compound, method, Eg (QSGW with vertex corrections) [eV], "minimum vertical gap Eg,dir at the vertex-corrected QSGW level [eV]"
alpha-sodium tetrahydroaluminate, QSGW with the vertex, 7.66, 7.81